DFT results

Tb5Ru2O12 (space group C2/m, No. 12) by r2SCAN → formation enthalpy -3.02 eV atom⁻¹
zirconium diarsenide (space group Pnma, No. 62) by anisotropic Eliashberg theory in r2SCAN → T_c (anisotropic Eliashberg, r2SCAN) 0.0 K
SrRh2B2 (space group Fddd, No. 70) by r2SCAN → calculated VBM–CBM gap 0.00 eV
h-gallium(II) telluride by strained cells' stresses (r2SCAN+rVV10) → longitudinal elastic stiffness given to AMSET 49 GPa